SnZnTe₂ (space group P3m1) by DFT (LDA) -> lowest optical phonon at the zone centre (negative if imaginary) 23.38 cm⁻¹
TaRu₃Zn₂ (space group P4/mmm) by r2SCAN+SOC -> density of states within about 0.4 eV of the Fermi level 0.704 states/eV per atom